Simulation summary

crystal & symmetry & theory & conduction-band effective mass [mₑ] \\
\hline
trigonal KPbScCl6 & P-31c & r2SCAN+rVV10 & 40.00 \\
trigonal Rb3Ag(SeO4)2 & P-3m1 & r²SCAN & 0.50 \\
monoclinic Sr2ScUO6 & P2_1/c & r2SCAN+U & 2.00 \\
monoclinic Ba3Ca2Ge2N6 & C2/c & r²SCAN & 0.40 \\
monoclinic NaAgCl4 & P2_1/c & r2SCAN+rVV10 & 1.50 \\
monoclinic Na4Ga2S5 & P2_1/c & r²SCAN & 0.33 \\
BaSrZnO3 & Cmcm & r²SCAN & 0.43 \\
monoclinic ZnCoO3 & C2/c & r2SCAN+U & 8.70 \\
TlMgVCl6 & C2/c & r2SCAN+U+rVV10 & 3.90 \\
trigonal RbCaBiCl6 & P-31c & r2SCAN+rVV10 & 4.00 \\
tetragonal KLaTe4 & P4/nbm & r2SCAN+rVV10 & 0.53 \\
monoclinic Tl3Ac2BiS6 & C2/m & r2SCAN+rVV10 & 0.29 \\
monoclinic KErW2O8 & - & r²SCAN & 3.90 \\
monoclinic GaP3O9 & Cc & r²SCAN & 0.55 \\
monoclinic ordered Cs0.5K0.5TlBr2 & P2/m & r2SCAN+rVV10 & 0.48 \\
monoclinic Cs2Hg2PdCl8 & C2/m & r2SCAN+rVV10 & 2.90 \\
monoclinic Rb3Ac2InO6 & C2/m & r²SCAN & 0.39 \\
rhombohedral BaZn3(CO3)4 & R32 & r²SCAN & 1.00 \\
KNaPdTe2 & Cmc21 & r2SCAN+rVV10 & 0.58 \\
monoclinic ZrBr2Cl6 & C2/c & r2SCAN+rVV10 & 5.90 \\
rhombohedral K3Sc3TcO8 & R-3m & r²SCAN & 4.30 \\
monoclinic Li2SrGeO2S2 & C2 & r²SCAN & 0.46 \\
AgInW2O8 & C2/c & r²SCAN & 1.80 \\
orthorhombic RbMnAuS2 & Cmme & r2SCAN+rVV10 & 0.64 \\